crystal & space group & method & strongest IR peak position [cm-1] & absolute infrared intensity of the most intense band [km/mol] & sum of infrared (IR) band intensities [km/mol] & highest polar LO phonon frequency [cm-1] \\
\hline
AlGa$_2$Sb$_3$ & I$\bar{4}$m2, No. 119 & r²SCAN+rVV10 and r²SCAN & 311 & 294 & 801 & 341 \\